We ran PET-OMat-S (machine-learned potential) on PbHfS3 in Pnma and found that its energy per atom referenced to the Pm-3m structure is -187.2 meV atom⁻¹.